At the DFT-PBEsol level, the (112̄0) face of nickel monoaluminide [R3̄m] (8.1 Å film) shows a ⟨dNN⟩ of 2.429 Å, a slab thickness between the outermost nuclei of 6.893 Å and a shortest interatomic contact of 2.336 Å.
According to DFT-PBEsol, a (101̄0) surface slab of zirconium mononitride (about 8 Å thick, with As for the outermost N) has a ⟨dNN⟩ of 2.342 Å, a vertical height h between the lowest and highest atoms of 8.912 Å and a first-neighbor distance from a substitutional site to the film's host atoms of 2.760 Å.
At the DFT-PBE level, the (100) face of Si₄VW [C2/m] (3.9 Å film) shows a ⟨dNN⟩ of 2.490 Å, a slab thickness between the outermost nuclei of 2.452 Å and a shortest interatomic contact of 2.451 Å.
At the DFT-r2SCAN level, the (001) face of CdNa₄S₄Zn [I222] (16.3 Å film) shows a ⟨dNN⟩ of 2.549 Å, a slab thickness between the outermost nuclei of 13.78 Å and a shortest interatomic contact of 2.376 Å.